DFT results

Formula, Space group, Functional, Result
C10H16Br6In2P2, Pm, r2SCAN+rVV10, me* 1.80 mₑ
Sr2NiPt2, "Immm, orthorhombic", r2SCAN meta-GGA, modulus of the nickel nuclear quadrupole coupling e²Qq/h 9.32 MHz; Ni NQR frequency ν_NQR (highest line) 4.70 MHz
FrVP2S7, "C2, monoclinic", r2SCAN+rVV10, Bader partial charge averaged over Fr sites 0.86 e; Bader partial charge averaged over V sites 1.55 e; Bader partial charge averaged over P sites 1.58 e; Bader partial charge averaged over S sites -0.80 e
SrV2As2, I4/mmm, r2SCAN meta-GGA, modulus of the vanadium nuclear quadrupole coupling e²Qq/h 1.55 MHz; V NQR frequency ν_NQR (highest line) 0.333 MHz; main component Vzz of the EFG tensor at As 1.95 ×10²¹ V/m²; η of the EFG at As 0.00; modulus of the arsenic nuclear quadrupole coupling e²Qq/h 14.7 MHz; As NQR frequency ν_NQR (highest line) 7.33 MHz
CeSe2Br2, C2/m, r2SCAN+rVV10, Bader partial charge averaged over Ce sites 1.90 e; Bader partial charge averaged over Se sites -0.36 e; Bader partial charge averaged over Br sites -0.59 e
CaSc4In5, "P4/mmm, tetragonal", r2SCAN meta-GGA, magnetization 0.032 T; P(EF) 13 %
BaSrAs6, "Cm, monoclinic", r2SCAN+rVV10, worst-axis ρ0λ 754 ×10⁻¹⁶ Ω m²
SrNiGeSi2, I4mm, r2SCAN meta-GGA, plasma energy ħω_p 4.60 eV; RMS Fermi velocity 6.70 ×10⁵ m/s; bulk resistivity × electron mean free path 16.5 ×10⁻¹⁶ Ω m²; smallest principal plasma frequency 3.54 eV; highest plasma frequency ωp in any direction 5.04 eV; ρ × λ (best axis) 14.3 ×10⁻¹⁶ Ω m²
Rh2FeSi, "Cmcm, orthorhombic", r2SCAN meta-GGA, cell volume per atom 13.2 Å³ per atom
Na2SrOsO6, P21/c, r2SCAN meta-GGA, Bader partial charge averaged over Na sites 0.89 e; Bader partial charge averaged over Sr sites 1.65 e; Bader partial charge averaged over Os sites 3.02 e; Bader partial charge averaged over O sites -1.08 e
C6H6O2S, "P2_1/c, monoclinic", r2SCAN+rVV10, electron DOS mass mde 5.4 mₑ; effective conduction band density of states (300 K) 3.2e+20 cm^-3; gap to the next-higher conduction band 0.00 eV; hole effective mass 7.4 mₑ; valence band DOS mass 7.7 mₑ; valence band effective density of states Nv at 300 K 5.3e+20 cm^-3
LaYAu2, "Amm2, orthorhombic", r2SCAN meta-GGA, Au 5d PDOS per atom integrated over occupied states 9.5; band center ε_5d − EF of occupied Au states -5.09 eV
NiAu2Zn, P4/mmm, r2SCAN meta-GGA, minimum Au–Zn interatomic distance 2.72 Å; minimum Ni–Au interatomic distance 2.72 Å
MoN2F5, "Immm, orthorhombic", r2SCAN+U+rVV10, average spin moment per Mo atom including induced moments 1 μ_B
Sr2CaZnN, P4/mmm, r2SCAN+rVV10, average Bader volume per Sr atom 21.7 Å^3; average Bader volume per Ca atom 16.5 Å^3; average Bader volume per Zn atom 50.8 Å^3; average Bader volume per N atom 21.7 Å^3
Mn2FeTa6O18, "C2/m, monoclinic", HSE06 hybrid DFT, largest absolute integrated magnetization in any Mn atomic sphere 4.22 μ_B; largest absolute integrated magnetization in any Fe atomic sphere 3.49 μ_B
Sc2MgZn3, "P-3m1, trigonal", r2SCAN meta-GGA, reflectivity (450 nm) 48 %; reflectivity (550 nm) 49 %; reflectivity (633 nm) 48 %; reflectivity (650 nm) 48 %
MnAu14Al, "P4/mmm, tetragonal", r2SCAN meta-GGA, Mn 3d PDOS per atom integrated over occupied states 5.4; band center ε_3d − EF of occupied Mn states -3.71 eV; Au 5d PDOS per atom integrated over occupied states 9.7; band center ε_5d − EF of occupied Au states -4.56 eV; Al 3p PDOS per atom integrated over occupied states 2.6; band center ε_3p − EF of occupied Al states -4.50 eV
RbNa3Ag2Bi2, "Pm, monoclinic", r2SCAN+rVV10, me* 0.19 mₑ
K2Mo2O3(O2)4·4H2O, "P-1, triclinic", r2SCAN meta-GGA, me* 40.00 mₑ
YHf2Co3, "P4/mmm, tetragonal", r2SCAN meta-GGA, B0 125 GPa
MnRh4Zn5, C2/m, r2SCAN meta-GGA, maximum sphere-projected spin moment 3.85 μ_B
Pd5IrTe12, "C2/m, monoclinic", r2SCAN+rVV10, density of states at the Fermi level 0.39 per eV per atom
BaSr6Ca5, Immm, r2SCAN meta-GGA, worst-axis ρ0λ 31.4 ×10⁻¹⁶ Ω m²; degree of spin polarization of the current -2 %